Compound & Symmetry & Case & Functional & Remark & Result \\
\hline
Ta₂Nb₉ & No. 12 & (0 0 1)-oriented surface, 12.4 Å thick layer & HSEsol & - & density of states within about 0.2 eV of the Fermi energy 1.042 states/eV per atom \\
Na₂Tl₃Br₅ & - & slab cut parallel to the (100) plane, around 13 Å in thickness, indices relative to the ordered structure's axes, outermost Tl exchanged for Cs & DFT (r2SCAN) & - & computed direct gap Eg,dir 3.739 eV \\
Ti₂FeCoSb₂ & No. 122 & (1 1 0)-oriented surface, 8.3 Å thick layer & PBEsol+DMFT & - & maximum PM-phase persistent d-shell moment 1.365 μ_B; maximum equal-time d-shell moment 2.064 μ_B; mass enhancement factor 1.934 \\
YZrAs & No. 129 & bismuth substituting for arsenic (Bi_As), sublattice concentration 1/8 & DFT (r2SCAN) & - & density of states within about 0.4 eV of the Fermi energy 0.724 states/eV per atom \\
TaAs & Cmcm & - & hybrid DFT (HSE06) & - & computed bandgap energy 0.00 eV \\
KEuSiS₄ & No. 11 & aluminum substituting for silicon (Al_Si), sublattice concentration 1/4 & DFT (r2SCAN) & doubtful: it includes the strain energy of another functional's geometry & substitution energy E_sub -0.14 eV \\
Y₃PtZn₃Si₂ & No. 189 & - & MS1 & - & density of states within about 0.2 eV of the Fermi energy 0.385 states/eV per atom \\
AuSn₃Te₄ & No. 160 & neutral tellurium-on-tin antisite defect (Te_Sn) (site 1 of 3), 32-atom supercell, elemental reference states & PET-MAD-S 1.6 (machine-learned potential) & - & E_form 1.10 eV \\